Simulation summary

crystal	system	method	isotropic ¹⁴N hyperfine coupling a [MHz]	axial ¹⁴N hyperfine coupling b (A∥ = a + 2b) [MHz]	quadrupole coupling eQVzz/h of ¹⁴N [MHz]	net spin on the atom (in its Voronoi cell) [electrons]
w-AlN	Fe substitutional on Al, charge 0, spin 5/2, about C3v symmetry, nucleus: N with 4 Al at 1.89 to 1.90 Å, 3.07 Å from the atom with the most spin	PBEsol on HSE06 geometries	0.26	0.25	0.01	0.012